Computed values

| Formula | Symmetry | System | Method | Result | lab value |
|---|---|---|---|---|---|
| H8P2O9 | P1, triclinic | without spin polarization | r²SCAN+rVV10 | D_calc 1.84 g/cm³; cohesive energy (E_coh) 4.23 eV per atom | H3PO4(H2O)0.5 (alloy, P21/c): density 1.98 g/cm³ (single crystal, X-ray density) |
| LaIrPtBeSi | P4/nmm, tetragonal | - | PBE | formation energy from the elements -0.94 eV per atom | - |